Computed values

[rev-vdW-DF2] the reaction WOF4* → WOF3* + F* on Si-terminated tetragonal WSi2(112) precovered with 3.2 N(CH3)2 per nm², 1.24 nm² cell (remark: DFT didn't follow the whole path): length of the breaking W-F bond in the transition state = 2.49 Å, ν‡ (magnitude of the imaginary frequency, fixed slab) = 68 1/cm, Bader charge on the adsorbate in the transition state (net) = -1.60 e, zero-point vibrational energy correction to the forward reaction barrier = 0.00 eV